crystal  functional  remark  thermochemical threshold at 0 K [eV]
gas-phase dissociative ionization e⁻ + AlMe(vinyl) → AlMe + C2H3⁺ + 2 e⁻  r²SCAN-D4//ωB97X-D3(BJ)  not checked against measurements  11.10
the gas-phase dissociative ionization e⁻ + AsBr3 → AsBr2 + Br⁺ + 2 e⁻  CCSD(T)//ωB97X-D3(BJ)  not checked against measurements  14.15
the gas-phase ion-pair formation e⁻ + AlMe2Et → AlMe2⁺ + C2H5⁻ + e⁻  B2GP-PLYP-D3(BJ)//ωB97X-D3(BJ)  not checked against measurements  9.64
dissociative electron ionisation of an isolated InH3(C2H4) molecule into InH2(C2H4)⁺, atomic hydrogen and 2 outgoing electrons  B2GP-PLYP-D3(BJ)//ωB97X-D3(BJ)  not checked against measurements  8.98